Crystal; System; Method; Remark; Result
fluorinated (001) surface of monoclinic HfO2 with a bridging F coverage of 7.6 nm⁻²; "F atom (bonded to Hf of the surface; F-surface Hf 1.90 Å) of reacted NF3 (split into NO (with O from the slab, with no bond to the surface) and 3 × F (on Hf)), adsorbate coverage of 0.95 per nm²"; PBEsol ΔSCF on r²SCAN+rVV10 geometries; "its lab check passed, but had no case like this; one of several forms of this termination; the surface is metastable, as it has a lower form; other products may be lower"; E_B(F 1s) (adsorbate-free surface E_vac = 0, calibrated to one experimental line) 689.75 eV
clean anatase-TiO2(101) slab; "F atom (in C4F6; bonded to C; F-C 1.30 Å) of reacted hexafluorobutadiene (rearranged), adsorbate coverage of 0.86 per nm²"; PBEsol ΔSCF on r²SCAN+rVV10 geometries; "its lab check passed, but had no case like this; other products may be lower"; E_B(F 1s) (adsorbate-free surface E_vac = 0, calibrated to one experimental line) 694.31 eV
HfO2 on InGa3Zn2O8 (both amorphous); "added F atom (bonded to 2 Ga at 1.93 to 1.99 Å with an angle of 102°; 2.2 Å into the amorphous InGa3Zn2O8 from the interface) at an O vacancy with added 2 F (charge 0; 2.4 Å into the amorphous InGa3Zn2O8 from the interface) in a stack"; PBEsol ΔSCF on HSE06 geometries; "atoms' shifts narrowly missed their lab check; one small model of the interface"; F 1s core-level binding energy referenced to the a-InGa3Zn2O8 VBM (calibrated against one experimental line) 683.35 eV
AlN(0001) with 0.75 F per top-layer Al atom; "surface F atom (bonded to 2 Al; 0.3 Å below the adsorbate-free surface's top heavy atom; one of 2 alike) beside reacted CF2 (split into C (on Al and N) and 2 × F (on Al)), adsorbate coverage of 1.00 per nm²"; HSE06 ΔSCF on r²SCAN+rVV10 geometries; "its lab check passed, but had no case like this; the slab has an unscreened polarization field; the slab's own field lowers the top's lines by roughly 0.55 eV against the substrate's; other products may be lower"; E_B(F 1s) (adsorbate-free surface E_vac = 0, calibrated to one experimental line) 692.75 eV